formula	case	theory	remark	⁹⁵Mo quadrupolar coupling constant CQ [MHz]	EFG asymmetry parameter η
corundum (alumina)	Mo incorporated on the Al sublattice, charge -1, spin 1, about C3 symmetry, nucleus: Mo with 6 O at 2.10 to 2.12 Å, part of the defect and with the most spin	hybrid DFT (HSE06)	not checked against measurements	6.57	0.00
antiferrodistortive strontium titanate	Mo incorporated on the Ti sublattice, charge +1, spin 1/2, about C1 symmetry, nucleus: Mo with 6 O at 1.86 to 2.02 Å, part of the defect and with the most spin	hybrid DFT (HSE06)	not checked against measurements; some of the distortion may be the host's own	-0.74	0.33